Computed values

- amorphous In-Ga mixed oxide with a molar In-to-Ga ratio of 1:1, O atom (bonded to 2 In and 1 Ga; 3.54 Å from the defect) at an O vacancy holding two H (charge +2; as one H on metal and a hydroxyl; the missing O was bonded to 3 In and 1 Ga; nearest metals In at 2.0 Å, In at 2.2 Å, Ga at 2.4 Å, In at 2.8 Å and In at 3.8 Å): LAK on r2SCAN geometries (remark: such values missed their lab check; a learned potential made the glass; the sign means little, as η is near 1) quadrupole coupling C_Q of ¹⁷O -3.82 MHz
- amorphous Ga-Zn mixed oxide with a molar Ga-to-Zn ratio of 2:1, O atom (neighbours Ga at 1.90 Å (which has 4 O), Ga at 1.91 Å (4 O), Ga at 1.93 Å (4 O); 2.78 Å from the defect) at an O vacancy (charge 0; the missing O was bonded to 2 Ga and 1 Zn; nearest metals Ga at 1.7 Å, Zn at 1.7 Å, Ga at 2.4 Å, Ga at 3.2 Å and Ga at 3.5 Å): r2SCAN meta-GGA (remark: such values missed their lab check; a learned potential made the glass) quadrupole coupling C_Q of ¹⁷O 6.20 MHz, field-gradient asymmetry η 0.16
- am-Ga₂O₃, O atom (bonded to 3 Ga; 3.77 Å from the defect) at an O vacancy holding one H (charge +1; as H on metal; the missing O was bonded to 3 Ga; nearest metals Ga at 1.9 Å, Ga at 1.9 Å, Ga at 2.2 Å, Ga at 3.2 Å and Ga at 3.4 Å): HSE06 on r2SCAN geometries (remark: such values missed their lab check; a learned potential made the glass) quadrupole coupling C_Q of ¹⁷O 6.69 MHz
- amorphous mixed oxide of indium, gallium and zinc in the atomic proportions 10:1:1, O atom (bonded to 3 In and 1 Zn at 1.89 to 2.37 Å), defect-free, melt-quenched sample 7: r2SCAN with semicore states (remark: such values missed their lab check; a learned potential made the glass) quadrupole coupling C_Q of ¹⁷O 2.47 MHz
- am-In₂O₃, O atom (bonded to 4 In at 2.15 to 2.33 Å), defect-free, melt-quenched sample 5: LAK on r2SCAN geometries (remark: such values missed their lab check; a learned potential made the glass) quadrupole coupling C_Q of ¹⁷O -1.79 MHz
- non-crystalline InGaZnO₄ formed by cooling at 3 kelvin per picosecond, O atom (bonded to 1 In, 1 Ga and 1 Zn; 2.86 Å from the defect) at interstitial H (charge -1; as H on metal; nearest metals In at 1.8 Å, Zn at 2.5 Å, Ga at 2.9 Å, In at 3.1 Å and Ga at 3.1 Å): HSE06 on r2SCAN geometries (remark: such values missed their lab check; a learned potential made the glass; usually not the lowest form at this charge; includes a lasting rearrangement of the glass) quadrupole coupling C_Q of ¹⁷O -3.83 MHz
- amorphous mixed oxide of indium, gallium and zinc in the atomic proportions 1:2:1, O atom (of a hydroxyl; neighbours Zn at 2.02 Å (which has 4 O), In at 2.22 Å (6 O), In at 2.28 Å (6 O); H at 0.989 Å; 0.99 Å from the defect) at interstitial H (charge -1; as a hydroxyl; nearest metals Zn at 2.3 Å, Ga at 2.6 Å, In at 2.7 Å, In at 2.7 Å and In at 2.8 Å): r2SCAN meta-GGA (remark: such values missed their lab check; a learned potential made the glass; metals trap two of the electrons, and in HSE06 such forms are almost never as stable as charge +1; includes a lasting rearrangement of the glass) quadrupole coupling C_Q of ¹⁷O -4.69 MHz, field-gradient asymmetry η 0.76
- amorphous In-Ga mixed oxide with a molar In-to-Ga ratio of 2:1, O atom (bonded to 2 In and 1 Ga; 3.54 Å from the defect) at an O vacancy (charge +2; the missing O was bonded to 1 In and 2 Ga; nearest metals Ga at 2.1 Å, In at 2.2 Å, Ga at 2.6 Å, Ga at 2.8 Å and In at 3.6 Å): LAK on r2SCAN geometries (remark: such values missed their lab check; a learned potential made the glass; includes a lasting rearrangement of the glass; the sign means little, as η is near 1) quadrupole coupling C_Q of ¹⁷O -4.75 MHz
- amorphous mixed oxide of indium, gallium and zinc in the atomic proportions 3:2:1, O atom (bonded to 2 In and 1 Ga; 3.92 Å from the defect) at an O vacancy (charge 0; the missing O was bonded to 1 In, 1 Ga and 1 Zn; nearest metals Zn at 2.1 Å, In at 2.3 Å, Ga at 2.5 Å, Ga at 2.6 Å and Zn at 3.2 Å): HSE06 on r2SCAN geometries (remark: such values missed their lab check; a learned potential made the glass) quadrupole coupling C_Q of ¹⁷O -3.49 MHz
- amorphous mixed oxide of indium, gallium and zinc in the atomic proportions 4:1:1, O atom (bonded to 4 In; 3.15 Å from the defect) at interstitial H (charge -1; as a hydroxyl; nearest metals Zn at 2.3 Å, In at 2.6 Å, In at 2.6 Å, Zn at 2.9 Å and In at 3.0 Å): HSE06 on r2SCAN geometries (remark: such values missed their lab check; a learned potential made the glass; it may ionize in a larger cell; metals trap two of the electrons, and in HSE06 such forms are almost never as stable as charge +1) quadrupole coupling C_Q of ¹⁷O -2.51 MHz
- amorphous In-Ga mixed oxide with a molar In-to-Ga ratio of 1:5, O atom (bonded to 4 Ga at 1.89 to 2.28 Å), defect-free, melt-quenched sample 4: r2SCAN with semicore states (remark: such values missed their lab check; a learned potential made the glass) quadrupole coupling C_Q of ¹⁷O -3.32 MHz
- amorphous mixed oxide of indium, gallium and zinc in the atomic proportions 2:1:3, O atom (bonded to 1 In, 1 Ga and 1 Zn at 1.84 to 2.18 Å), defect-free, melt-quenched sample 7: r2SCAN with semicore states (remark: such values missed their lab check; a learned potential made the glass) quadrupole coupling C_Q of ¹⁷O -4.22 MHz
- amorphous In-Zn mixed oxide with a molar In-to-Zn ratio of 1:5, O atom (neighbours Zn at 1.93 Å (which has 3 O), Zn at 1.94 Å (4 O), Zn at 2.01 Å (4 O), Zn at 2.13 Å (4 O); 1.95 Å from the defect) at an O vacancy (charge +2; the missing O was bonded to 4 Zn; nearest metals Zn at 2.1 Å, Zn at 2.4 Å, Zn at 2.5 Å, Zn at 3.1 Å and Zn at 3.2 Å): LAK on r2SCAN geometries (remark: such values missed their lab check; a learned potential made the glass; includes a lasting rearrangement of the glass; the sign means little, as η is near 1) quadrupole coupling C_Q of ¹⁷O -1.59 MHz, field-gradient asymmetry η 0.95
- amorphous In-Zn mixed oxide with a molar In-to-Zn ratio of 1:1, O atom (bonded to 2 In and 2 Zn; 3.62 Å from the defect) at interstitial H (charge -1; as a hydroxyl; nearest metals Zn at 2.3 Å, Zn at 2.5 Å, In at 2.8 Å, Zn at 3.3 Å and In at 3.3 Å): HSE06 on r2SCAN geometries (remark: such values missed their lab check; a learned potential made the glass; it may ionize in a larger cell; metals trap two of the electrons, and in HSE06 such forms are almost never as stable as charge +1) quadrupole coupling C_Q of ¹⁷O -2.32 MHz
- amorphous Ga-Zn mixed oxide with a molar Ga-to-Zn ratio of 1:1, O atom (bonded to 2 Ga and 1 Zn; 2.99 Å from the defect) at an O vacancy holding one H (charge +1; as H on metal; the missing O was bonded to 2 Ga and 2 Zn; nearest metals Ga at 1.8 Å, Ga at 2.1 Å, Zn at 2.4 Å, Zn at 2.4 Å and Zn at 3.5 Å): r2SCAN meta-GGA (remark: such values missed their lab check; a learned potential made the glass) quadrupole coupling C_Q of ¹⁷O 5.70 MHz, field-gradient asymmetry η 0.38
- amorphous mixed oxide of indium, gallium and zinc in the atomic proportions 1:4:1, O atom (bonded to 2 In and 2 Ga; to 2 In and 1 Ga without the defect; 3.46 Å from the defect) at an O vacancy holding two H (charge +2; as one H on metal and a hydroxyl; the missing O was bonded to 2 Ga and 1 Zn; nearest metals Ga at 1.8 Å, Ga at 1.9 Å, Zn at 2.6 Å, Ga at 2.9 Å and Ga at 3.7 Å): LAK on r2SCAN geometries (remark: such values missed their lab check; a learned potential made the glass) quadrupole coupling C_Q of ¹⁷O -2.00 MHz